Calculated properties

crystal & space group & case & method & remark & result \\
\hline
ZrSiO₄ (amorphous) & - & reaction Si-O + H2 → Si-H + H-O of one molecule with one Si-O bond, mean over 3 typical bonds & rev-vdW-DF2 on r2SCAN+rVV10 geometries & barely checked against measurements; a learned potential made the glass; probably about 0.2 eV too low, to judge by coupled cluster on molecules; the search is unsure in glasses with a metal; at some sites the attacked bond doesn't fully break; at some sites it includes the molecule's move from another atom, where it may react more easily & barrier to reaction from the molecule's energetically most favourable state beside the bond 2.18 eV \\
amorphous indium gallium oxide with an atomic In:Ga ratio of 1:1 & - & In atom (bonded to 5 O; 3.71 Å from the defect) at an O vacancy (charge +2; the missing O was bonded to 1 In and 2 Ga; nearest metals Ga at 1.8 Å, In at 1.9 Å, Ga at 2.9 Å, Ga at 3.2 Å and In at 3.7 Å) & DFT-r2SCAN & such values missed their lab check, which had only other elements; a learned potential made the glass & QCC C_Q for In-115 161 MHz; η_Q 0.44 \\
cubic Y₂O₃ & #206 & substitutional cobalt on the yttrium site, on the Y site with 6 O neighbours at a mean 2.28 Å, net spin 5 μB at charge +3 and 6 μB at charge +2 & DFT-HSE06 & the same atoms are lower as another defect; may be a broken-symmetry spin state; the spin is unsure; the carrier changes its orbital on the way; the host also self-traps holes; from an extrapolated curve; such barriers missed their lab check, and real ones can be far lower & Marcus barrier for hole capture in charge state +2 0.16 eV \\
an O dangling bond (backed by one Si) near the interface of SiO2 on the polar faces of 4H-SiC & - & 3.3 Å into the amorphous SiO2 from interface 1, the Si face, (0001), of 4H-SiC against SiO2, total charge +1, reaction: among the atoms of O-H + H on an anion, a step that breaks Si-C, O-H and O-H and forms C-H and O-H & HISS & one path at one site in one model; a more direct path may be much lower; an end point may not be fully relaxed; more than one step, with one saddle converged; the same calculation in HSE06 missed its lab check & E_TS − E_IS 1.58 eV; activation energy for the reverse reaction, E_a,r 2.63 eV \\